DFT results

We ran DFT (PBEsol) on PtCu₂Al₂ (space group R3m) and found that its electronic DOS in a window of about ±0.2 eV centered on the Fermi energy is 0.394 states/eV per atom, its direction-averaged ωp is 6.235 eV, its unscreened plasma energy in the basal plane is 6.656 eV, its c-axis Drude plasma frequency is 5.293 eV, its ρ × λ (directional average) is 9.640 10⁻¹⁶ Ω m² and its (ρλ)_ab is 8.090 10⁻¹⁶ Ω m².
When ordered CdMnSe₀.₅Te₁.₅ (space group P3m1) (+1% uniaxial strain parallel to [11̄00]) is calculated with DFT (PBE), the electronic DOS in a window of about ±0.2 eV centered on the Fermi energy is 0.301 states/eV per atom, the spin polarisation near the Fermi level is -0.92 %, the maximum spin magnetic moment on a single atom is 4.249 μ_B, the elastic strain energy is 0.266 meV atom⁻¹ and the uniaxial stress (+ tensile, − compressive) is 0.334 GPa.
We ran r2SCAN+rVV10 on OsZr (space group Pm3̄m) and found that its electronic DOS in a window of about ±0.2 eV centered on the Fermi energy is 0.167 states/eV per atom and its mean Fermi speed is 9.602 10⁵ m/s.
We ran LAK on RuCoSi4 (space group R-3m) (remark: doubtful: the average over energy may be far from the value at the Fermi level itself, and can even change the other way) and found that its electronic DOS in a window of about ±0.2 eV centered on the Fermi energy is 0.273 states/eV per atom.